Within DFT-PBEsol, a neutral iron vacancy (VFe) in FeCoP4 (space group P2/m) (24-atom supercell, referenced to the pure elements) is found to have an E_f of 3.5 eV.
Mg2ZrAgAuGa2 (space group P2/m) was studied in DFT-PBEsol, where its density of states within about 0.4 eV of the Fermi energy equals 0.420 states/eV per atom and its ΔE_mix vs. R-3m Mg2ZrAu2Ga2 and R-3m Mg2ZrAg2Ga2 equals 1.685 meV atom⁻¹.